Computed values

Task: estimate the r2SCAN molecular dynamics result for a recoiling Si atom in SiO2 (α-quartz structure, bonded to 4 O, 180-atom cell at 0 K, kicked along [-0.06 -0.94 1 0.29], 48° from pointing at a bonded neighbour, on a line that passes 1.2 Å from the O atom 1.1 Å ahead) (remark: this method missed its lab check in oxides).
Answer: threshold displacement energy (for any lasting damage) 34.2 eV and threshold displacement energy (for a Frenkel pair, not necessarily of the struck atom) 34.2 eV

Q: What does RPBE molecular dynamics give for a primary knock-on gallium atom in cubic gallium(III) antimonide (GaSb) (space group F-43m) (PKA bonded to 4 Sb, 144-atom supercell, T = 0 K, recoil about 3° off [100] and 53° from the direction to a bonded neighbor, impact parameter 2.0 Å with the Sb atom 4.7 Å ahead) (remark: not checked against measurements)?
A: The threshold displacement energy (for any lasting damage) is 11.4 eV.